Calculations on Sc3Ge2 [P4/mbm, no. 127] with r²SCAN yield an unscreened Drude plasma frequency ħω_p of 2.97 eV, a smallest principal Drude plasma energy ħω_p of 1.86 eV, a lowest volume plasmon energy Ep of 15.74 eV, a solar absorptance of an opaque sample of 51 %, a light transmittance τv of a 10 nm layer of 27 % and a hyperbolic bandwidth of 0.00 eV. Calculations on BiSnCa [Cmcm, no. 63] with r²SCAN+rVV10 yield an unscreened Drude plasma frequency ħω_p of 5.78 eV, a smallest principal Drude plasma energy ħω_p of 5.27 eV, a lowest volume plasmon energy Ep of 13.09 eV, a plasmonic quality factor −ε1/ε2 at 633 nm of 0.68, a solar absorptance of an opaque sample of 29 % and a light transmittance τv of a 10 nm layer of 24 %. With r²SCAN, we obtain for Al2Pt2Ti [Pmmn, no. 59] an unscreened Drude plasma frequency ħω_p of 3.67 eV, a smallest principal Drude plasma energy ħω_p of 1.81 eV, a lowest volume plasmon energy Ep of 16.45 eV, a solar absorptance of an opaque sample of 46 %, a light transmittance τv of a 10 nm layer of 25 % and a hyperbolic bandwidth of 0.00 eV. With r²SCAN, we obtain for Cu2RhMg6 [P-3m1, no. 164] an unscreened Drude plasma frequency ħω_p of 6.51 eV, a smallest principal Drude plasma energy ħω_p of 6.16 eV, a lowest volume plasmon energy Ep of 12.43 eV, a plasmonic quality factor −ε1/ε2 at 633 nm of 0.80, a solar absorptance of an opaque sample of 25 % and a light transmittance τv of a 10 nm layer of 23 %. Calculations on Hg4BaK [Imm2, no. 44] with r²SCAN yield an unscreened Drude plasma frequency ħω_p of 3.10 eV, a smallest principal Drude plasma energy ħω_p of 2.92 eV, a lowest volume plasmon energy Ep of 6.52 eV, a solar absorptance of an opaque sample of 46 %, a light transmittance τv of a 10 nm layer of 34 % and a hyperbolic bandwidth of 0.00 eV. Calculations on Mg3CaSr2 [P4/mmm, no. 123] with r²SCAN yield an unscreened Drude plasma frequency ħω_p of 4.82 eV, a smallest principal Drude plasma energy ħω_p of 4.70 eV, a lowest volume plasmon energy Ep of 9.28 eV, a plasmonic quality factor −ε1/ε2 at 633 nm of 0.42, a solar absorptance of an opaque sample of 33 % and a light transmittance τv of a 10 nm layer of 38 %. Calculations on Sc6AsS5 [C2/m, no. 12] with r²SCAN yield an unscreened Drude plasma frequency ħω_p of 5.30 eV, a smallest principal Drude plasma energy ħω_p of 5.16 eV, a lowest volume plasmon energy Ep of 2.34 eV, an energy width of the transparent range above the plasmon of 0.00 eV, a plasmonic quality factor −ε1/ε2 at 633 nm of 1.3 and a solar absorptance of an opaque sample of 37 %. With r²SCAN, we obtain for BaCaAg4In2 [R-3m] an unscreened Drude plasma frequency ħω_p of 4.93 eV, a smallest principal Drude plasma energy ħω_p of 2.75 eV, a lowest volume plasmon energy Ep of 8.22 eV, a plasmonic quality factor −ε1/ε2 at 633 nm of 1.2, a solar absorptance of an opaque sample of 33 % and a light transmittance τv of a 10 nm layer of 49 %. With r²SCAN, we obtain for CuRh5Y2B2 [P4/mbm, no. 127] an unscreened Drude plasma frequency ħω_p of 4.05 eV, a smallest principal Drude plasma energy ħω_p of 3.05 eV, a lowest volume plasmon energy Ep of 13.08 eV, a plasmonic quality factor −ε1/ε2 at 633 nm of 0.08, a solar absorptance of an opaque sample of 44 % and a light transmittance τv of a 10 nm layer of 24 %. Calculations on GaPdAu2 [Fmmm, no. 69] with r²SCAN yield an unscreened Drude plasma frequency ħω_p of 5.47 eV, a smallest principal Drude plasma energy ħω_p of 4.87 eV, a plasmonic quality factor −ε1/ε2 at 633 nm of 0.61, a solar absorptance of an opaque sample of 35 %, a light transmittance τv of a 10 nm layer of 27 % and a hyperbolic bandwidth of 0.00 eV. With r²SCAN+U, we obtain for tetragonal MoO2 an unscreened Drude plasma frequency ħω_p of 2.21 eV, a smallest principal Drude plasma energy ħω_p of 1.69 eV, a solar absorptance of an opaque sample of 71 %, a light transmittance τv of a 10 nm layer of 78 %, a hyperbolic bandwidth of 0.00 eV and a mean imaginary dielectric constant ε₂ due to interband transitions at wavelengths of 800 to 2500 nm of 8.8. Calculations on SrNiIrB2 [I-4m2] with r²SCAN yield an unscreened Drude plasma frequency ħω_p of 3.77 eV, a smallest principal Drude plasma energy ħω_p of 3.47 eV, a lowest volume plasmon energy Ep of 13.08 eV, a solar absorptance of an opaque sample of 51 %, a light transmittance τv of a 10 nm layer of 33 % and a hyperbolic bandwidth of 0.00 eV. With r²SCAN, we obtain for CuTa5 [C2/m, no. 12] an unscreened Drude plasma frequency ħω_p of 4.77 eV, a smallest principal Drude plasma energy ħω_p of 3.56 eV, a lowest volume plasmon energy Ep of 21.04 eV, a plasmonic quality factor −ε1/ε2 at 633 nm of 0.31, a solar absorptance of an opaque sample of 35 % and a light transmittance τv of a 10 nm layer of 19 %. With r²SCAN, we obtain for Al3Zn2Hf3 [Cmcm, no. 63] an unscreened Drude plasma frequency ħω_p of 2.89 eV, a smallest principal Drude plasma energy ħω_p of 2.71 eV, a lowest volume plasmon energy Ep of 15.98 eV, a solar absorptance of an opaque sample of 45 %, a light transmittance τv of a 10 nm layer of 26 % and a hyperbolic bandwidth of 0.00 eV. With r²SCAN, we obtain for AgPt9Hf2 [P4/mmm, no. 123] an unscreened Drude plasma frequency ħω_p of 4.40 eV, a smallest principal Drude plasma energy ħω_p of 3.77 eV, a solar absorptance of an opaque sample of 40 %, a light transmittance τv of a 10 nm layer of 11 %, a hyperbolic bandwidth of 0.00 eV and a mean imaginary dielectric constant ε₂ due to interband transitions at wavelengths of 800 to 2500 nm of 28. With r²SCAN, we obtain for La2Pt4Ge3P [P-4m2] an unscreened Drude plasma frequency ħω_p of 4.22 eV, a smallest principal Drude plasma energy ħω_p of 2.46 eV, a lowest volume plasmon energy Ep of 15.47 eV, a solar absorptance of an opaque sample of 45 %, a light transmittance τv of a 10 nm layer of 32 % and a hyperbolic bandwidth of 0.00 eV. Calculations on Ag8BaAs4 [I4/m, no. 87] with r²SCAN yield an unscreened Drude plasma frequency ħω_p of 2.63 eV, a smallest principal Drude plasma energy ħω_p of 1.68 eV, a lowest volume plasmon energy Ep of 10.80 eV, a solar absorptance of an opaque sample of 56 %, a light transmittance τv of a 10 nm layer of 32 % and a hyperbolic bandwidth of 0.00 eV. Calculations on fcc Pr [Fm-3m] with r²SCAN yield an unscreened Drude plasma frequency ħω_p of 4.99 eV, a lowest volume plasmon energy Ep of 6.64 eV, a plasmonic quality factor −ε1/ε2 at 633 nm of 0.59, a solar absorptance of an opaque sample of 32 %, a light transmittance τv of a 10 nm layer of 25 % and a mean imaginary dielectric constant ε₂ due to interband transitions at wavelengths of 800 to 2500 nm of 45. With r²SCAN, we obtain for SnRhNiY [F-43m, no. 216] an unscreened Drude plasma frequency ħω_p of 3.23 eV, a smallest principal Drude plasma energy ħω_p of 3.00 eV, a lowest volume plasmon energy Ep of 14.17 eV, a solar absorptance of an opaque sample of 46 %, a light transmittance τv of a 10 nm layer of 29 % and a mean imaginary dielectric constant ε₂ due to interband transitions at wavelengths of 800 to 2500 nm of 28. Calculations on Al3Hf4C6 [P63/mmc, no. 194] with r²SCAN yield an unscreened Drude plasma frequency ħω_p of 3.34 eV, a smallest principal Drude plasma energy ħω_p of 0.43 eV, a lowest volume plasmon energy Ep of 0.97 eV, an interband threshold energy Eib of 1.01 eV, an energy width of the transparent range above the plasmon of 0.04 eV and a solar absorptance of an opaque sample of 60 %. Calculations on Ni12TiSi3 [P4/mmm, no. 123] with r²SCAN yield an unscreened Drude plasma frequency ħω_p of 1.88 eV, a smallest principal Drude plasma energy ħω_p of 1.58 eV, a lowest volume plasmon energy Ep of 19.36 eV, a plasmonic quality factor −ε1/ε2 at 633 nm of 0.33, a solar absorptance of an opaque sample of 36 % and a light transmittance τv of a 10 nm layer of 17 %. With r²SCAN, we obtain for Rh4In3Al [P4/mmm] an unscreened Drude plasma frequency ħω_p of 4.95 eV, a smallest principal Drude plasma energy ħω_p of 4.66 eV, a lowest volume plasmon energy Ep of 15.16 eV, a plasmonic quality factor −ε1/ε2 at 633 nm of 0.03, a solar absorptance of an opaque sample of 44 % and a light transmittance τv of a 10 nm layer of 31 %. With r²SCAN, we obtain for InZnNd [P63/mmc, no. 194] an unscreened Drude plasma frequency ħω_p of 3.27 eV, a smallest principal Drude plasma energy ħω_p of 2.10 eV, a lowest volume plasmon energy Ep of 12.08 eV, a solar absorptance of an opaque sample of 48 %, a light transmittance τv of a 10 nm layer of 35 % and a hyperbolic bandwidth of 0.01 eV. With r²SCAN, we obtain for ordered MgIn0.5Al0.5 [R-3m, no. 166] an unscreened Drude plasma frequency ħω_p of 8.98 eV, a smallest principal Drude plasma energy ħω_p of 8.07 eV, a lowest volume plasmon energy Ep of 12.08 eV, a plasmonic quality factor −ε1/ε2 at 633 nm of 0.78, a solar absorptance of an opaque sample of 15 % and a light transmittance τv of a 10 nm layer of 13 %. Calculations on TaBS [P-3m1, no. 164] with r²SCAN+rVV10 yield an unscreened Drude plasma frequency ħω_p of 2.96 eV, a smallest principal Drude plasma energy ħω_p of 0.64 eV, a lowest volume plasmon energy Ep of 22.81 eV, a solar absorptance of an opaque sample of 55 %, a light transmittance τv of a 10 nm layer of 39 % and a hyperbolic bandwidth of 0.00 eV. Calculations on Pd8Si2As [C2/m] with r²SCAN yield an unscreened Drude plasma frequency ħω_p of 4.76 eV, a smallest principal Drude plasma energy ħω_p of 3.79 eV, a lowest volume plasmon energy Ep of 17.42 eV, a plasmonic quality factor −ε1/ε2 at 633 nm of 0.05, a solar absorptance of an opaque sample of 41 % and a light transmittance τv of a 10 nm layer of 25 %. With r²SCAN, we obtain for PtPd3Ti2 [Cmmm, no. 65] an unscreened Drude plasma frequency ħω_p of 3.52 eV, a smallest principal Drude plasma energy ħω_p of 2.90 eV, a lowest volume plasmon energy Ep of 10.09 eV, a solar absorptance of an opaque sample of 42 %, a light transmittance τv of a 10 nm layer of 16 % and a hyperbolic bandwidth of 0.00 eV. Calculations on Mn2NiN [P63/mmc] with r²SCAN yield an unscreened Drude plasma frequency ħω_p of 3.21 eV, a lowest volume plasmon energy Ep of 10.62 eV, a plasmonic quality factor −ε1/ε2 at 633 nm of 0.11, a solar absorptance of an opaque sample of 42 %, a light transmittance τv of a 10 nm layer of 25 % and a mean imaginary dielectric constant ε₂ due to interband transitions at wavelengths of 800 to 2500 nm of 41. With r²SCAN, we obtain for Ru2Ta2La [I4/mmm, no. 139] an unscreened Drude plasma frequency ħω_p of 3.70 eV, a smallest principal Drude plasma energy ħω_p of 3.01 eV, a lowest volume plasmon energy Ep of 13.31 eV, a solar absorptance of an opaque sample of 45 %, a light transmittance τv of a 10 nm layer of 22 % and a hyperbolic bandwidth of 0.00 eV. With r²SCAN, we obtain for PdMg2Ba2 [C2/c, no. 15] an unscreened Drude plasma frequency ħω_p of 2.18 eV, a smallest principal Drude plasma energy ħω_p of 1.98 eV, a lowest volume plasmon energy Ep of 7.65 eV, a plasmonic quality factor −ε1/ε2 at 633 nm of 0.45, a solar absorptance of an opaque sample of 40 % and a light transmittance τv of a 10 nm layer of 37 %. With r²SCAN, we obtain for Al2Ni6Tb3 [Im-3m, no. 229] an unscreened Drude plasma frequency ħω_p of 2.27 eV, a lowest volume plasmon energy Ep of 14.03 eV, a plasmonic quality factor −ε1/ε2 at 633 nm of 0.49, a solar absorptance of an opaque sample of 39 %, a light transmittance τv of a 10 nm layer of 22 % and a mean imaginary dielectric constant ε₂ due to interband transitions at wavelengths of 800 to 2500 nm of 45. With r²SCAN, we obtain for ordered In3.75Ga0.25Sn [P4/mmm, no. 123] an unscreened Drude plasma frequency ħω_p of 8.64 eV, a smallest principal Drude plasma energy ħω_p of 8.30 eV, a lowest volume plasmon energy Ep of 11.55 eV, a plasmonic quality factor −ε1/ε2 at 633 nm of 2.1, a solar absorptance of an opaque sample of 11 % and a light transmittance τv of a 10 nm layer of 13 %.